β-Si3N4(0001) with 6.0 NH2 and 6.0 NH per nm², reaction N-AlEt2* + N2H4 → N-AlEt(NHNH2)* + C2H6 (co-reactant's ligand exchange; following N-H* + AlEt3 → N-AlEt2* + C2H6; the grafted Al is bonded to one N and two NH2 of the surface), 1.50 nm² cell by HSE06-D3(BJ)//r²SCAN+rVV10 (remark: r2SCAN+rVV10 missed its lab check on barriers; a higher saddle may lie on the way) -> E(TS) − E(adsorbed reactants) 1.50 eV, transition state energy ETS referenced to the non-interacting reactants 0.99 eV, reverse activation energy relative to the adsorbed products 2.11 eV
fluorinated (001) surface of monoclinic HfO₂ with a bridging F coverage of 7.6 nm⁻², F atom (bonded to N; one of 3 alike) of intact adsorbed NF3, areal coverage of 0.95 per square nanometer by HSE06 ΔSCF on r²SCAN+rVV10 geometries (remark: its lab check passed, but had no case like this; one of several forms of this termination; the surface is metastable, as it has a lower form; at best metastable, as a reacted form is lower; less sure, as electrons probably drifted into a level that the hole pulls down) -> F 1s core ionization energy (relative to the vacuum level of the surface with no adsorbate, calibrated using one experimental peak) 694.45 eV
AlCl₃* → AlCl₂* + Cl* on Al-terminated Al₃Ta(110) with 8.6 Cl nm⁻² preadsorbed, surface cell area 1.4 nm² by harmonic transition-state theory on r²SCAN+rVV10//rev-vdW-DF2 (remark: the same calculation in rev-vdW-DF2 missed its lab check on clean surfaces' barriers; the layer has a lower arrangement that the search missed; the barrier may be far too high, as the path may not begin at the reactant's lowest pose; the surface itself rearranges; may include a further rebuilding of the surface; no saddle, and the path may rise further; may be too fast, as any rise to the separated fragments isn't counted) -> log10 of the reactive sticking coefficient at 300 °C, neglecting site blocking by the layer -14.5
4H-SiC, Hg_{Si} defect, 4H polytype, charge 0, spin 1, on the hexagonal site of Si, about Cs symmetry, nucleus: Si with 4 C at 1.85 to 1.89 Å, 1.85 Å from the atom with the most spin, mean of 4 alike by PBEsol on HSE06 geometries -> spin density integrated over the atom's Voronoi cell 0.009 electrons
gaseous Mo(NtBu)2Me, name: bis(tert-butylimido)(methyl)molybdenum by G0W0@ωB97X-D3(BJ)//ωB97X-D3(BJ) (remark: not checked against measurements) -> negative of the energy of occupied level 7 relative to vacuum, counted from the highest, degenerate levels grouped 10.1 eV, negative of the energy of occupied level 8 relative to vacuum, counted from the highest, degenerate levels grouped 10.3 eV, negative of the energy of occupied level 9 relative to vacuum, counted from the highest, degenerate levels grouped 11.8 eV, negative of the energy of occupied level 10 relative to vacuum, counted from the highest, degenerate levels grouped 12.2 eV, negative of the energy of occupied level 11 relative to vacuum, counted from the highest, degenerate levels grouped 12.4 eV, negative of the energy of occupied level 12 relative to vacuum, counted from the highest, degenerate levels grouped 12.7 eV
amorphous indium gallium zinc oxide with an atomic ratio of In:Ga:Zn = 5:1:3, 96 O atoms, quenched structure 5, no defects by r2SCAN meta-GGA (remark: such values missed their lab check; a learned potential made the glass) -> overall mean magnitude of the ¹⁷O NMR quadrupolar coupling C_Q 2.99 MHz, mean abs(C_Q) of ¹⁷O (29 sites, O–metal CN = 3) 4.41 MHz, mean abs(C_Q) of ¹⁷O (66 sites, O–metal CN = 4) 2.38 MHz
extra O atom at an interstitial site near the amorphous HfO₂/amorphous InGa₃Zn₂O₈ interface, in a-HfO₂, 0.1 Å from interface 2, nearest neighbours 1 In + 2 O (q = +2) and 2 Ga + 1 In + 1 Zn (q = -2) by TASK (remark: one site in one model; shallow levels aren't counted; the defect moves or rebonds away from this site) -> stable charge state q at EF = EV (amorphous InGa₃Zn₂O₈) 0.00 e, charge state of lowest formation energy at the conduction band minimum of amorphous InGa₃Zn₂O₈ -2 e
bare Mo(110), Si atom (in CH3Si; bonded to C, and to 4 Mo of the surface) of reacted SiMeCl3 (split into CH3Si (on Mo) and 3 × Cl (on Mo)), coverage 0.89 per nm² by r²SCAN+rVV10 (remark: other products may be lower) -> d_Si-C 1.88 angstrom, closest Si–Mo contact distance to the surface 2.42 angstrom, longest Si–Mo bond length to the surface 2.75 angstrom, vertical distance above the highest heavy atom of the adsorbate-free surface 1.8 angstrom
substitutional Si–S vacancy complex, with Si at the Mo site, in freestanding monolayer 2H-MoS₂ by r²SCAN+rVV10 -> most stable charge state for EF at midgap 0.00 e
hydroxylated (101) surface of α-cristobalite SiO₂, 4.9 OH nm⁻², all single silanols, reaction O-SiMe(OMe)2* + O3 → O-Si(OMe)2(OOOMe)* (oxidant's insertion; following O-H* + SiMe(OMe)3 → O-SiMe(OMe)2* + MeOH; the grafted Si is bonded to one O of the surface), 1.63 nm² surface cell by HSE06-D3(BJ)//r²SCAN+rVV10 (remark: not checked against measurements) -> binding energy before reaction (negative if bound) -0.22 eV
bixbyite In₂O₃, Mg_{In}–Mo_{In}, charge +1, spin 1/2, on the In site with 6 O at a mean 2.18 Å and the In site with 6 O at a mean 2.19 Å, about C1 symmetry, nucleus: In with 6 O at 2.10 to 2.39 Å, 3.39 Å from the atom with the most spin by HSE06 hybrid DFT (remark: rough, as it's sensitive to the k-mesh; the isotropic part lacks core polarization) -> A(¹¹⁵In) principal value (smallest in magnitude) 56.8 MHz, indium-115 hyperfine tensor eigenvalue with the second-largest absolute value 56.8 MHz, largest-magnitude principal value of the ¹¹⁵In hyperfine tensor 59.5 MHz
amorphous Al2O3 with 7.2 F per nm², N atom (bonded to 2 C and Si, and to Al of the surface; N-C 1.49 Å, N-Si 1.79 Å, N-surface Al 2.22 Å) of intact adsorbed SiMe2(NMe2)2, coverage 0.90 per nm² by HSE06 ΔSCF on r²SCAN+rVV10 geometries (remark: its lab check passed, but had no case like this; one small patch, and a learned potential made the glass; the surface is metastable, as it has a lower form) -> N 1s core ionization energy (relative to the vacuum level of the surface with no adsorbate, calibrated using one experimental peak) 406.36 eV
Re/Rh(100) (single adatom) by r²SCAN+rVV10 (remark: this method missed its lab check on metal adatoms; the program warned about an electronic state; one such structure, met by chance) -> ΔE_ads relative to the free atom, after incorporation into or rearrangement of the surface -6.899 eV
Mg-doped stepped Ru(101̄5) (one dopant atom on the Ru site 0.8 Å below the surface) by rev-vdW-DF2 -> vertical position of Mg above the clean surface's outermost atoms -0.17 angstrom, Δr(Mg) relative to the lattice site 0.65 angstrom, minimum Mg–Ru interatomic distance 2.76 angstrom, Mg Bader charge 1.40 e, max. host atom displacement 0.08 angstrom
bare (010)-oriented β-Ga₂O₃ surface, N atom (in C6H18HfN3; bonded to 2 C and Hf, and to Ga of the surface; one of 2 alike) of the adsorbed product of the step Hf(NMe2)4 → Hf(NMe2)3* + NMe2*, areal coverage of 0.73 per square nanometer by r²SCAN ΔSCF on r²SCAN+rVV10 geometries (remark: not checked against measurements; the surface is metastable, as it has a lower form; the product may have lower forms) -> N 1s XPS peak shift in binding energy, with N bonded to 2 C and one Hf in vapor-phase Hf(NMe2)4 set to zero 1.69 eV, N 1s core-level shift in the initial-state approximation, referenced to N bonded to 2 C and Hf in gas-phase Hf[N(CH3)2]4 2.74 eV, N 1s binding-energy shift due to final-state effects, relative to nitrogen bonded to 2 C and Hf in gaseous tetrakis(dimethylamido)hafnium -1.05 eV
the aqueous cleavage of the Si-N bond of Si(OH)3-NHSi(OH)3 (a cluster model of silicon nitride) by water (helped by NH3), 3 further explicit waters, etchant at 1 mol/L, associative path by ωB97M-V/SMD//B3LYP-D4 (remark: this method missed its lab check) -> ΔE_elec of the reactant complex vs. separated reactants -61.8 kJ mol⁻¹, ΔE_elec of TS1 (Si–O formation, H transfer) vs. separated reactants -18.6 kJ mol⁻¹, electronic energy of the first intermediate (adduct) relative to the separated reactants -48.4 kJ mol⁻¹, second-step (H transfer) transition-state electronic energy relative to the reactants at infinite separation -17.1 kJ mol⁻¹, relative electronic energy of the second intermediate (adduct, separated reactants set to zero) -67.9 kJ mol⁻¹, electronic energy ΔE of the third TS (rupture of the Si–N bond) measured from the isolated reactants -60.6 kJ mol⁻¹
anatase TiO2 (space group I41/amd), F on O's site next to Y on Ti's site, charge +1, spin 1/2, about C2v symmetry, nucleus: O with 2 Ti at 2.13 to 2.14 Å and 1 Y at 2.33 Å, with the most spin by HSE06 hybrid DFT (remark: a lower, rearranged state exists) -> ¹⁷O hyperfine coupling (Axx + Ayy + Azz)/3 -48.8 MHz, ¹⁷O anisotropic HFCC A_aniso (A∥ = A_iso + 2A_aniso) -130 MHz, nuclear quadrupole coupling constant of ¹⁷O -14.7 MHz, quadrupolar asymmetry parameter ηQ 0.29, spin density integrated over the atom's Voronoi cell 0.897 electrons, l = 0 projected spin population in the atom's PAW sphere 0.013 electrons
amorphous In-Ga-Zn oxide (In:Ga:Zn = 3:2:1), Ga atom (bonded to 5 O; 3.95 Å from the defect) at an O vacancy holding one H (charge -1; as H on metal; the missing O was bonded to 2 In and 1 Ga; nearest metals Ga at 1.7 Å, In at 1.8 Å, In at 2.2 Å, Ga at 3.1 Å and Ga at 3.4 Å) by HSE06 on r²SCAN geometries (remark: such values missed their lab check; a learned potential made the glass; it may ionize in a larger cell; metals trap two of the electrons, and in HSE06 such forms are almost never as stable as charge +1) -> ⁷¹Ga quadrupolar coupling constant C_Q 18.4 MHz
m-HfO₂(001) with TiN(111) top and bottom electrodes, O atom (bonded to 3 Hf at 2.05 to 2.11 Å; 2.5 Å from the defect's centre; 3.3 Å into the monoclinic HfO2(001) from the electrode's outer plane) at interstitial O (0.9 Å outside the electrode's outer plane) in a stack by PBEsol ΔSCF on r²SCAN geometries (remark: atoms' shifts narrowly missed their lab check; one small model of the interface) -> O 1s core-level shift relative to the same atom in the defect-free structure -0.07 eV, O 1s chemical shift due to initial-state effects, relative to the same atom in the defect-free system -0.19 eV, final-state (screening) contribution to the O 1s binding energy shift relative to the same atom in the defect-free structure 0.12 eV
Al on Ga's site with added H near the interface of amorphous Al2O3 on β-Ga2O3(-201), depth 2.3 Å in β-Ga₂O₃ (from interface 1) by HSE06 hybrid DFT (remark: one site in one model; its depth differs with its charge; not checked against measurements) -> binding energy (positive if bound) relative to a free H atom (Fermi level at the VBM of β-Ga2O3) 5.36 eV, binding energy (positive if bound) relative to a free H atom (Fermi level at mid-gap of β-Ga2O3) 3.26 eV, binding energy (positive if bound) relative to a free H atom (Fermi level at the CBM of β-Ga2O3) 1.16 eV
wurtzite GaN (space group #186), In_{Ga}–Mg_{Ga}, charge -1, Cs symmetry, atom: the defect's Mg, with 4 N as neighbours by r2SCAN meta-GGA -> Einstein wavenumber ν̃_E in the stiffest direction with the remaining atoms held fixed 411 cm-1, second-highest vibrational wavenumber from the single-atom partial Hessian (all other atoms frozen) 400 cm-1, Einstein-oscillator wavenumber ν̃_E for one atom vibrating along its axis of smallest force constant in an otherwise rigid lattice 393 cm-1
the reaction H2* → 2 H* on Ir(211) precovered with 14.6 F per nm², 1.09 nm² cell by RPBE//rev-vdW-DF2 (remark: the layer has a lower arrangement that the search missed; the layer rearranges into a higher form than its reference, and a lower one may exist; getting through the layer probably has a higher barrier; the clean surface's value is doubtful; it binds differently on the clean surface) -> coverage-induced shift of the transition-state energy from its clean-surface value, both relative to the gas phase 0.40 eV
Nb₄N₃ (space group #139), lanthanum impurity atoms dissolved, element-rich limits at μi = μi(pure element) or where a vacancy formation energy reaches zero, other compounds neglected by r2SCAN meta-GGA (remark: this method missed its lab check) -> Nb-rich equilibrium activation enthalpy of diffusion via V_Nb, with its most stable site as the zero of energy 4.86 eV, equilibrium activation energy Q for diffusion via Nb vacancies in the N-rich limit, measured from its lowest-energy site 3.23 eV
Si(111), with one CH3 on each top Si atom, O atom (bonded to 2 Si of the surface; one of 2 alike) of reacted RuO4 (split into HORu (with H from the slab, on C) and 3 × O (on Si)), coverage 0.87 per nm² by HSE06 ΔSCF on r²SCAN+rVV10 geometries (remark: not checked against measurements; other products may be lower) -> O 1s core-electron binding energy shift (ΔCEBE) relative to O bound to Ru in an isolated RuO₄ molecule -4.48 eV